Computed values

## AsH3 adsorbed on clean cubic TaN(100) (distorted), undissociated, 0.65 molecules/nm²
r²SCAN+rVV10 results
remark: the thin slab distorts; the surface is metastable, as it has a lower form; at best metastable, as a reacted form is lower in r2SCAN+rVV10
shortest bond from adsorbate As to surface Ta: 2.71 Å
largest change in As-H bond length on adsorption: -0.008 Å